Simulation summary

* orthorhombic RbKNb2O6 (Amm2, #38), periodic 1/1 multilayer: HSE06 mean interatomic distance between rubidium and its 12 nearest neighbouring atoms 2.888 Å